DFT results

Crystal; Case; Functional; Remark; Result
neutral hydrolysis of the Si-O bond of Si(CF3)(OH)2-OSiH3 in water (cluster model of a low-k film or silane monolayer); associative mechanism, in pure water, 3 extra water molecules treated explicitly; r2SCAN-D4/SMD//B3LYP-D4; this method missed its lab check; "Gibbs free energy of the reactant complex relative to the separated reactants at 25 °C -2.8 kJ mol⁻¹; activation free energy from the separated reactants to the first transition state (Si–O bond formation) at 25 °C 22.3 kJ mol⁻¹; Gibbs energy change from the separated reactants to the first intermediate (adduct) at 25 °C 16.3 kJ mol⁻¹; Gibbs free energy change from the separated reactants to the second intermediate, an adduct, at 25 °C 29.9 kJ mol⁻¹; G(INT3, adduct) − G(separated reactants) at 25 °C 32.7 kJ mol⁻¹; ΔG(isolated reactants → Si–O cleavage TS4) at 25 °C 38.8 kJ mol⁻¹"
SiON wet-etch step in which H2F3⁻ cleaves the Si-N bond of the model cluster Si(OSiH3)2(NH2)-NHSiH3 in water; associative pathway, 3 additional explicit waters, etchant concentration 1 mol/L; PBE0-D3(BJ)/SMD//B3LYP-D4; this method missed its lab check; "Gibbs free energy of the reactant complex relative to the separated reactants at 25 °C 18.8 kJ mol⁻¹; activation free energy from the separated reactants to the first transition state (Si–F bond formation) at 25 °C 32.3 kJ mol⁻¹; Gibbs energy change from the separated reactants to the first intermediate (adduct) at 25 °C -25.1 kJ mol⁻¹; Gibbs free energy change from the separated reactants to the second intermediate, an adduct, at 25 °C -0.1 kJ mol⁻¹; Gibbs energy ΔG of transition state 3 (silicon–fluorine bond formation) at 25 °C with respect to the reactants at infinite separation 26.8 kJ mol⁻¹; G(INT3, adduct) − G(separated reactants) at 25 °C -48.8 kJ mol⁻¹"
WO2(OH)-NHWO2OH + HF/H3O⁺ reaction (aq, W–N cleavage, cluster model of oxidized W nitride surface); microsolvated by 3 additional H2O, c(preassociated etchant) = 1 mol/L, entering ligand first adds to the metal center; ωB97M-V/SMD//B3LYP-D4; "this method missed its lab check; includes the metal's uptake of water; the metal may hold too few waters; forms with a further bridge, which can be much lower, were left out"; "Gibbs free energy of the reactant complex relative to the separated reactants at 25 °C -50.1 kJ mol⁻¹; ΔG_TS1 referenced to the separate reactants (W–F bond making and H transfer, T = 25 °C) -36.0 kJ mol⁻¹; ΔG(INT) relative to isolated reactants (bond unbroken, new metal-bound group other than H₂O, T = 25 °C) -80.1 kJ mol⁻¹; ΔG of TS2 vs. separated reactants (W–N cleavage, 25 °C) -49.2 kJ mol⁻¹; relative Gibbs energy of the post-reaction complex (25 °C, separated reactants as zero) -147.7 kJ mol⁻¹"
Al-N bond breaking by H3PO4(aq) in AlN modeled as an Al(NH2)2(NH3)-NHAl(NH2)2(NH3) cluster; explicit solvation by 3 further H2O, 1 mol dm⁻³ etchant, mechanism in which the metal first coordinates the new ligand; ωB97M-V/C-PCM//B3LYP-D4; "this method missed its lab check; includes the metal's uptake of water; the metal may hold too few waters; forms with a further bridge, which can be much lower, were left out"; "Gibbs free energy of the reactant complex relative to the separated reactants at 25 °C -292.5 kJ mol⁻¹; activation free energy from the separated reactants to the first transition state (Al–O bond formation) at 25 °C -284.0 kJ mol⁻¹; ΔG(INT) relative to isolated reactants (bond unbroken, new metal-bound group other than H₂O, T = 25 °C) -332.0 kJ mol⁻¹; ΔG of TS2 vs. separated reactants (Al–N cleavage, 25 °C) -284.7 kJ mol⁻¹; relative Gibbs energy of the post-reaction complex (25 °C, separated reactants as zero) -375.2 kJ mol⁻¹"